DFT results

When the (010) surface of orthorhombic Co₆FeGa₅ [Cmmm] (film thickness 6.0 Å) is calculated with DFT-HSE06 (remark: doubtful: the cells may be in different spin or electronic states, so their differences needn't come from the stated change), the net moment is 0.97 μB/atom. We ran rVV10 on an isolated sheet of rhombohedral C₂MnO₆ [R3̄] (1-layer slab) and found that its net moment is 0.33 μB/atom. When Sr3IrO6 [C2/m] is calculated with DFT-r2SCAN, the net moment is 0.30 μB/atom. When the (001) surface of tetragonal Co₂Pt [I4₁/amd] (film thickness 16.4 Å) is calculated with N12, the net moment is 1.28 μB/atom. When the (010) surface of orthorhombic NiSiV [Pnma] (film thickness 7.0 Å) is calculated with DFT-PBEsol, the net moment is 0.25 μB/atom. We ran DFT-HSE06 on the (112̄0) surface of trigonal BaNbO₆Rh [P312] (film thickness 7.9 Å) and found that its net moment is 0.07 μB/atom. When the (100) surface of tetragonal CeCoGe₃ [I4mm] (film thickness 6.4 Å) is calculated with DFT-r2SCAN (remark: doubtful: the cell isn't fully relaxed), the net moment is 0.13 μB/atom. We ran DFT-PBEsol on the (101) surface of VRu3Ge2 [P4/mmm] (5.7 Å film) and found that its net moment is 0.00 μB/atom.